Calculated properties

| formula | case | functional | Wiberg bond order from V to F | Wiberg bond order from V to oxo | lowest Wiberg bond order from V to water | highest Wiberg bond order from V to water |
|---|---|---|---|---|---|---|
| aqueous [VOF2(H2O)3] complex | spin-1/2, in a distorted octahedral environment | ωB97M-V/SMD//B3LYP-D4 with no outer waters | 0.51 | 2.02 | 0.12 | 0.31 |
| aqueous [VOF2(H2O)3]⁺ ion | distorted octahedral, S = 0 | ωB97M-V/SMD//B3LYP-D4 with no outer waters | 0.80 | 2.21 | 0.18 | 0.36 |